When hexagonal chlorapatite Ca$_{5}$(PO$_{4}$)$_{3}$Cl is calculated with r2SCAN shifted to the HSE06 gap, the static refractive index n(0) is 1.69, the optical permittivity ε$_{opt}$ is 2.85, the real refractive index (589 nm) is 1.70, the optical birefringence (λ → ∞) is 0.010, the birefringence value (Δn) at λ = 589 nm is 0.010 and the Abbe no. is 68. Experimentally, Ca5(PO4)3Cl (P63/m) has a refractive index of 1.664 (chlorapatite, hexagonal, at 589 nm, along c). Experimentally, Ca5(PO4)3Cl (chlorapatite) has a size of the birefringence of 0.0009 (at 589 nm, synthetic).
We ran DFT (r2SCAN) on EuAgScS$_{3}$ (space group C2/m) and found that its total magnetic moment per atom is 0.00 μ_B/atom.